DFT results

When the dissociation of SiCl3OC(CH3)(CHC(CH3)(O))* into acac* and SiCl3* on Si-terminated RhSi(011) (MnP structure, b < a < c setting) (acac: acetylacetonate) is calculated with r²SCAN+rVV10//rev-vdW-DF2 (remark: the same calculation in rev-vdW-DF2 missed its lab check), the transition-state energy relative to the gas-phase reactant is -0.67 eV.